Computed values

With r2SCAN+rVV10, we obtain for a free-standing (101) slab of tetragonal (P42/nmc) Hf$_{0.5}$Zr$_{0.5}$O$_{2}$ with 3 cation layers (indexing cell 3.6 × 3.6 × 5.2 Å, alternate-plane Hf/Zr order, substitution per face: 4 × (2 F for one O) per 45 Å²) (remark: not checked against measurements; it may have no barrier to the lower form; only metastable; the k-mesh can miss a band edge) a surface ionization potential on the side where the vacuum level lies higher of 10.43 eV, an IP (surface with the lower vacuum level) of 10.37 eV, an E$_{EA}$ on the high-vacuum-level side of the film of 5.42 eV, an EA (lower-vacuum-level face) of 5.37 eV and a calculated E$_{gap}$ (counting any surface states) of 5.0 eV.